Calculated properties

Task: estimate the Eliashberg theory (on r2SCAN's linear response, with PBEsol's spin-orbit correction) result for monoclinic Y$_{4}$Pt$_{3}$Ga in Pm, No. 6 (spin-orbit: if heavy).
Answer: superconducting transition temperature from isotropic Eliashberg theory 0.4 K, T$_{c}$ (anisotropic Eliashberg, r2SCAN, any SOC correction included) 0.5 K, electron-phonon coupling constant λ 0.44, r2SCAN logarithmically averaged phonon energy ħω_log, with the spin-orbit coupling correction if any 11.0 meV, electronic heat capacity coefficient calculated with r2SCAN, after any correction for spin-orbit interaction 18.06 mJ/(mol K²) and clean-limit λ$_{L}$ (r2SCAN, SOC-corrected where applicable) 100 nm

Task: estimate the isotropic Eliashberg theory in r2SCAN result for tetragonal CaMg$_{4}$Cd$_{2}$ in P4$_{2}$/mnm, No. 136.
Answer: superconducting transition temperature from isotropic Eliashberg theory 0.3 K

Task: estimate the Eliashberg theory (on r2SCAN's linear response, with PBEsol's spin-orbit correction) result for Hf2MoAl3 in P63/mmc (spin-orbit: if heavy).
Answer: superconducting transition temperature from isotropic Eliashberg theory 1.7 K, T$_{c}$ (anisotropic Eliashberg, r2SCAN, any SOC correction included) 2.0 K, electron-phonon coupling constant λ 0.53, r2SCAN logarithmically averaged phonon energy ħω_log, with the spin-orbit coupling correction if any 16.1 meV, electronic heat capacity coefficient calculated with r2SCAN, after any correction for spin-orbit interaction 19.24 mJ/(mol K²) and clean-limit λ$_{L}$ (r2SCAN, SOC-corrected where applicable) 103 nm

Q: What does isotropic Eliashberg theory in r2SCAN give for rhombohedral CaTi$_{3}$N$_{4}$ in R-3m, No. 166?
A: The superconducting transition temperature from isotropic Eliashberg theory is 4.2 K.

Task: estimate the isotropic Eliashberg theory in r2SCAN result for Ti4GaAl5 in P4/m (spin-orbit: if heavy).
Answer: superconducting transition temperature from isotropic Eliashberg theory 0.0 K

Q: What does isotropic Eliashberg theory in r2SCAN give for orthorhombic La$_{2}$Pt$_{4}$Ga$_{3}$ in Cmce, No. 64?
A: The superconducting transition temperature from isotropic Eliashberg theory is 5.4 K.

Task: estimate the isotropic Eliashberg theory in r2SCAN result for Sc6S5 in C2/m.
Answer: superconducting transition temperature from isotropic Eliashberg theory 0.1 K

Task: estimate the isotropic Eliashberg theory in PBEsol result for tetragonal KCo$_{2}$P$_{2}$ in I4/mmm, No. 139.
Answer: superconducting transition temperature from isotropic Eliashberg theory 0.0 K

Q: What does isotropic Eliashberg theory in r2SCAN give for orthorhombic KAg$_{3}$Al$_{2}$ in Cmcm, No. 63?
A: The superconducting transition temperature from isotropic Eliashberg theory is 0.0 K.

Q: What does isotropic Eliashberg theory in r2SCAN give for cubic La$_{3}$ZrO in Pm-3m, No. 221?
A: The superconducting transition temperature from isotropic Eliashberg theory is 2.8 K.

Task: estimate the isotropic Eliashberg theory in r2SCAN result for hexagonal V$_{3}$AlC$_{2}$ in P6$_{3}$/mmc, No. 194.
Answer: superconducting transition temperature from isotropic Eliashberg theory 0.0 K

Q: What does isotropic Eliashberg theory in PBEsol give for tetragonal Mo$_{2}$Si in I4/mcm, No. 140?
A: The superconducting transition temperature from isotropic Eliashberg theory is 4.8 K.

Task: estimate the isotropic Eliashberg theory in r2SCAN result for ScPdIn in P-62m.
Answer: superconducting transition temperature from isotropic Eliashberg theory 0.4 K

Task: estimate the isotropic Eliashberg theory in r2SCAN result for hexagonal Ti$_{6}$AlGe in P-6m2, No. 187.
Answer: superconducting transition temperature from isotropic Eliashberg theory 1.0 K

Q: What does isotropic Eliashberg theory in r2SCAN give for monoclinic Sc$_{2}$TiN$_{3}$ in C2/m, No. 12 (spin-orbit: if heavy)?
A: The superconducting transition temperature from isotropic Eliashberg theory is 0.3 K.

Q: What does isotropic Eliashberg theory in r2SCAN give for rhombohedral Sc$_{8}$N$_{5}$ in R-3m, No. 166?
A: The superconducting transition temperature from isotropic Eliashberg theory is 0.0 K.

Q: What does isotropic Eliashberg theory in r2SCAN give for rhombohedral zirconium sulfocarbide (Zr$_{2}$CS) in R-3m, No. 166 (spin-orbit: if heavy)?
A: The superconducting transition temperature from isotropic Eliashberg theory is 0.2 K.

Task: estimate the isotropic Eliashberg theory in r2SCAN result for tetragonal Rh$_{4}$Pd$_{2}$In$_{2}$C in P4/mmm, No. 123.
Answer: superconducting transition temperature from isotropic Eliashberg theory 0.3 K

Q: What does isotropic Eliashberg theory in r2SCAN give for tetragonal Tb$_{4}$N$_{3}$ in I4/mmm, No. 139?
A: The superconducting transition temperature from isotropic Eliashberg theory is 0.1 K.

Q: What does isotropic Eliashberg theory in r2SCAN give for La2PtGe in Amm2?
A: The superconducting transition temperature from isotropic Eliashberg theory is 0.0 K.

Task: estimate the isotropic Eliashberg theory in PBEsol result for Zr4TaC4 in I4/m.
Answer: superconducting transition temperature from isotropic Eliashberg theory 3.0 K

Task: estimate the isotropic Eliashberg theory in r2SCAN result for cubic MgAl$_{2}$ in Fd-3m, No. 227 (spin-orbit: if heavy).
Answer: superconducting transition temperature from isotropic Eliashberg theory 0.6 K

Q: What does isotropic Eliashberg theory in PBEsol give for rhombohedral Zr$_{2}$Te$_{3}$ in R-3, No. 148?
A: The superconducting transition temperature from isotropic Eliashberg theory is 0.5 K.

Q: What does isotropic Eliashberg theory in r2SCAN give for rhombohedral Zn$_{3}$Al$_{2}$ in R-3m, No. 166?
A: The superconducting transition temperature from isotropic Eliashberg theory is 0.4 K.

Q: What does isotropic Eliashberg theory in PBEsol give for hexagonal Ti$_{2}$GaN in P6$_{3}$/mmc, No. 194?
A: The superconducting transition temperature from isotropic Eliashberg theory is 0.0 K.

Task: estimate the isotropic Eliashberg theory in PBEsol result for hexagonal PrPdAl in P-62m, No. 189.
Answer: superconducting transition temperature from isotropic Eliashberg theory 0.9 K

Task: estimate the isotropic Eliashberg theory in r2SCAN result for tetragonal Ti$_{6}$CN$_{2}$ in P4$_{2}$/mnm, No. 136.
Answer: superconducting transition temperature from isotropic Eliashberg theory 0.0 K

Q: What does isotropic Eliashberg theory in r2SCAN give for rock salt zirconium mononitride?
A: The superconducting transition temperature from isotropic Eliashberg theory is 13.6 K.
Measurements on ZrN (Fm-3m) find a superconducting temperature of 10.7 K (B1, NaCl type).

Q: What does isotropic Eliashberg theory in r2SCAN give for BiSc3Se2 in C2/c?
A: The superconducting transition temperature from isotropic Eliashberg theory is 1.6 K.

Q: What does isotropic Eliashberg theory in r2SCAN give for Ho3Pd3Ga8 in Immm?
A: The superconducting transition temperature from isotropic Eliashberg theory is 0.1 K.

Task: estimate the isotropic Eliashberg theory in r2SCAN result for Sm4RhTl in F-43m.
Answer: superconducting transition temperature from isotropic Eliashberg theory 0.6 K

Task: estimate the isotropic Eliashberg theory in PBEsol result for ZrNbB4 in P6/mmm.
Answer: superconducting transition temperature from isotropic Eliashberg theory 0.1 K